First-principles data

With r2SCAN meta-GGA, we obtain for Ba$_{2}$Rh$_{3}$AgSn$_{4}$ (space group P-4m2) a bare plasma frequency ω$_{pl}$ of 3.73 eV, a square root of the mean-square Fermi velocity of 4.44 ×10⁵ m/s, a ρλ of 16.6 ×10⁻¹⁶ Ω m², a minimum plasma energy ħω_p of 2.20 eV, a ħω_p (max) of 4.29 eV and a ρλ along the most favorable axis of 12.5 ×10⁻¹⁶ Ω m².